HSE06 ΔSCF predicts that an O atom (bonded to 2 Si at 1.61 to 1.63 Å with an angle of 143°; 4.8 Å from the defect's centre; 1.1 Å into the amorphous SiO2 from the Si0.75Ge0.25/SiO2 interface at the channel's upper face) at a Si vacancy with added 3 H (charge 0; spin moment 1 μB; 2.9 Å into the Si0.75Ge0.25 from the Si0.75Ge0.25/SiO2 interface at the channel's upper face) in a stack of HfO₂/SiO₂/Si₀.₇₅Ge₀.₂₅(001) (channel strained to Si) (remark: atoms' shifts narrowly missed their lab check; one small model of the interface; the alloy is an ordered stand-in; the mean of any spin-split line) has a shift in the oxygen 1s binding energy from its average in the interior of the amorphous SiO₂ on the channel's upper face in the structure without the defect of -0.49 eV.
HSE06 ΔSCF gives an O atom (bonded to 1 Si at 1.58 Å and 1 Hf at 2.06 Å with an angle of 98°; 5.4 Å from the defect's centre; 0.6 Å into the amorphous SiO2 from the interface) at an O vacancy with added H (charge -1; 0.3 Å into the amorphous SiO2 from the interface) in a stack of (100)-oriented orthorhombic Hf₀.₅Zr₀.₅O₂ on amorphous SiO₂ (remark: atoms' shifts narrowly missed their lab check; one small model of the interface; the alloy is an ordered stand-in; atoms move off their sites; includes this model's interface dipole) an O 1s binding-energy shift relative to the defect-free orthorhombic Hf₀.₅Zr₀.₅O₂ mean line of -0.38 eV.
PBEsol ΔSCF on HSE06 geometries gives an O atom (bonded to 2 Al at 1.85 to 2.01 Å and 2 In at 2.24 to 2.37 Å; 1.9 Å from the defect's centre; 0.4 Å into the amorphous Al2O3 from the interface) at an O vacancy (charge +2; 0.1 Å into the amorphous Al2O3 from the interface) in a stack of amorphous-Al₂O₃/bixbyite-In₂O₃(001) stack (remark: atoms' shifts narrowly missed their lab check; one small model of the interface; includes a wider rearrangement of the stack) a ΔBE (O 1s, same atom, with defect minus without) of 1.78 eV, an initial-state O 1s binding energy shift relative to the same atom in the defect-free structure of 1.90 eV and a ΔE_B^final(O 1s), screening term only, vs. the same atom without the defect of -0.12 eV.
HSE06 ΔSCF on r2SCAN geometries gives the vacancy-H pair (V_Zr–Hᵢ) in ZrSiO₄ (space group I4₁/amd) (charge -3, atom: O with 1 Si at 1.59 Å and 1 Zr at 2.06 Å, 2.2 Å from the defect) (remark: such values missed their lab check) an O 1s core-level binding energy shift from the defect-free crystal of -2.06 eV.
PBEsol ΔSCF on HSE06 geometries gives an O atom (bonded to 1 Si at 1.56 Å and 1 Hf at 2.00 Å with an angle of 126°; 4.0 Å from the defect's centre; 0.1 Å into the amorphous HfO2 from the SiO2/HfO2 interface nearest the channel's upper face) at an O vacancy (charge 0; 3.5 Å into the amorphous HfO2 from the SiO2/HfO2 interface nearest the channel's upper face) in a stack of HfO₂/SiO₂ (IL)/Si(001) (remark: atoms' shifts narrowly missed their lab check; one small model of the interface) a ΔBE (O 1s, same atom, with defect minus without) of -0.02 eV, an initial-state O 1s binding energy shift relative to the same atom in the defect-free structure of 0.00 eV and a ΔE_B^final(O 1s), screening term only, vs. the same atom without the defect of -0.02 eV.
r2SCAN ΔSCF gives an O atom (neighbours Ga at 1.83 Å (which has 4 O), Zn at 1.93 Å (4 O), Zn at 2.03 Å (4 O), Zn at 2.06 Å (3 O); 2.45 Å from the defect) at an O vacancy holding one H (charge +1; as H on metal; the missing O was bonded to 1 Ga and 2 Zn; nearest metals Zn at 1.7 Å, Zn at 1.9 Å, Ga at 2.4 Å, Zn at 2.8 Å and Zn at 2.8 Å) in amorphous Ga-Zn oxide (Ga:Zn = 1:5) (remark: not checked against measurements; a learned potential made the glass; without the cell's charged background, about 0.2 eV higher per unit of positive charge) an O 1s core-level binding energy shift relative to the O average in the defect-free film of 0.93 eV.
PBEsol ΔSCF on r2SCAN geometries predicts that the Sc-Y pair (Sc_Hf–Y_Hf) in monoclinic HfO₂ (charge 0, atom: O with 1 O at 1.49 Å, 1 Sc at 2.11 Å and 1 Hf at 2.21 Å, 2.1 Å from the defect) (remark: such values missed their lab check; less sure, as charge may have moved towards the hole) has an O 1s XPS chemical shift vs. the equivalent site in the defect-free crystal of 2.28 eV and an O 1s BE shift referenced to the mean over O sites in the pristine host of 2.04 eV.
HSE06 ΔSCF predicts that an O atom (bonded to 3 Al at 1.75 to 1.89 Å; 4.4 Å from the defect's centre; 1.0 Å into the amorphous Al2O3 from the interface) at an O vacancy (charge +2; 1.0 Å into the amorphous Al2O3 from the interface) in a stack of amorphous Al2O3 on β-Ga2O3(-201) (remark: atoms' shifts narrowly missed their lab check; one small model of the interface; the glass has partly ordered; includes this model's interface dipole) has an O 1s core-level shift (CLS) relative to the mean line inside the defect-free β-Ga₂O₃ of 1.26 eV.
LAK ΔSCF on r2SCAN geometries gives the O atom (of those within 4 Å) whose 1s level changes most at an O vacancy holding one H (charge -1; with two electrons trapped on metals) in indium gallium oxide (amorphous, 1 In per 5 Ga) (remark: not checked against measurements; a learned potential made the glass; without the cell's charged background, about 0.2 eV higher per unit of positive charge; some sites may ionize in a larger cell; some sites aren't minima in HSE06; some sites include a lasting rearrangement of the glass; most sites are probably less stable than at charge +1) an average O 1s binding energy shift of 29 sites with respect to the O average in the defect-free film of -0.42 eV, an O 1s chemical shift with respect to the average O 1s binding energy in the defect-free film, lowest of 29 sites of -1.42 eV, an O 1s core-level binding energy shift relative to the O average in the defect-free film (maximum over 29 sites) of 0.98 eV, an average O 1s binding energy shift of the 12 O atoms coordinated by 3 Ga, with respect to the O average in the defect-free film of -0.13 eV and a ΔBE(O 1s) vs. the defect-free film's O mean, avg. of the 10 sites bonded to 1 In + 2 Ga of -0.62 eV.
r2SCAN ΔSCF on HSE06 geometries predicts that an O atom (bonded to 2 Ge at 1.73 to 1.80 Å with an angle of 140°; 3.7 Å from the defect's centre; 1.8 Å into the amorphous GeO2 from the interface) at a Ge dangling bond (backed by three Ge) (charge -1; 0.6 Å into the Ge from the interface) in a stack of GeO₂ on (001) germanium (remark: atoms' shifts narrowly missed their lab check; one small model of the interface) has a ΔBE (O 1s, same atom, with defect minus without) of -0.45 eV.
r2SCAN ΔSCF gives an O atom (of a hydroxyl; neighbours Ga at 1.92 Å (which has 4 O), Zn at 2.05 Å (3 O), Zn at 2.28 Å (5 O); H at 1.008 Å; 1.01 Å from the defect) at interstitial H (charge -1; as a hydroxyl; nearest metals Ga at 2.3 Å, Zn at 2.4 Å, Ga at 2.5 Å, Ga at 2.5 Å and Zn at 2.7 Å) in amorphous Ga-Zn oxide (Ga:Zn = 2:1) (remark: a learned potential made the glass; metals trap two of the electrons; includes a lasting rearrangement of the glass; without the cell's charged background, about 0.2 eV higher per unit of positive charge) an O 1s core-level binding energy shift relative to the O average in the defect-free film of 0.85 eV.
PBEsol ΔSCF on r2SCAN geometries predicts that Cu on the Hf site (Cu_Hf) in hafnon (HfSiO₄) (charge -3, atom: O with 1 Si at 1.60 Å, 1 Hf at 2.11 Å and 1 Cu at 2.18 Å, 2.2 Å from the defect) (remark: such values missed their lab check) has an O 1s core-level binding energy shift from the defect-free crystal of -1.72 eV.
HSE06 ΔSCF on r2SCAN+rVV10 geometries gives a surface O atom (bonded to N of the adsorbate; 2.7 Å above the adsorbate-free surface's top heavy atom) beside reacted NF3 (split into NO (with O from the slab, on La and O) and 3 × F (on La)) on pristine (0001) facet of hexagonal-phase La₂O₃ (coverage 0.83 per nm²) (remark: its lab check passed, but had no case like this; the substrate's O line converged slowly; other products may be lower; a little less sure, as it converged slowly) a binding energy offset of the oxygen 1s photoemission peak from the substrate's own peak of 4.72 eV.
PBEsol ΔSCF on HSE06 geometries predicts that an O atom (bonded to 1 Si at 1.64 Å and 1 Hf at 1.96 Å with an angle of 127°; 2.0 Å into the amorphous SiO2 from the SiO2/HfO2 interface nearest the channel's upper face) in a stack of HfO2/SiO2 on Si0.5Ge0.5(001) strained to Si (remark: atoms' shifts narrowly missed their lab check; one small model of the interface; the alloy is an ordered stand-in; a final state kept from drawing electrons into an empty level) has an O 1s binding energy shift with respect to the average peak position within the amorphous SiO₂ on the upper surface of the channel of -0.70 eV, an O 1s binding energy shift due to initial-state effects, relative to the line averaged over the interior of the amorphous SiO₂ film on the channel's upper side of -0.15 eV and a core-hole relaxation part of the O 1s chemical shift with respect to the interior average of the amorphous SiO₂ on the channel's upper surface of -0.55 eV.
r2SCAN ΔSCF gives an O atom (of a hydroxyl; neighbours Ga at 1.92 Å (which has 5 O), In at 2.10 Å (5 O); H at 0.971 Å; 0.97 Å from the defect) at interstitial H (charge +1; as a hydroxyl; nearest metals Ga at 2.4 Å, In at 2.6 Å, Ga at 3.1 Å, Ga at 3.2 Å and In at 3.2 Å) in indium gallium oxide (amorphous, 1 In per 2 Ga) (remark: a learned potential made the glass; includes a lasting rearrangement of the glass; without the cell's charged background, about 0.2 eV higher per unit of positive charge) an O 1s core-level binding energy shift relative to the O average in the defect-free film of 1.56 eV.
r2SCAN ΔSCF gives an O atom (neighbours Ga at 1.93 Å (which has 4 O), Zn at 1.94 Å (4 O), Ga at 2.00 Å (3 O), Zn at 2.07 Å (4 O); 1.7 Å from the defect) at an O vacancy (charge 0; the missing O was bonded to 2 Ga and 1 Zn; nearest metals Ga at 1.4 Å, Zn at 1.8 Å, Ga at 2.0 Å, Zn at 3.1 Å and Zn at 3.2 Å) in gallium zinc oxide (amorphous, 1 Ga per 1 Zn) (remark: not checked against measurements; a learned potential made the glass) an O 1s core-level binding energy shift relative to the O average in the defect-free film of 0.26 eV.